Simulation summary

r2SCAN meta-GGA predicts that a (10-10)-oriented surface of SrHgPb in P6_3mc, hexagonal (2 Sr termination above HgPb and, on the other side, HgPb termination above HgPb) has a γ_avg of 0.75 J m-2 and an average tensile surface stress (τ11 + τ22)/2 of 0.3 N/m.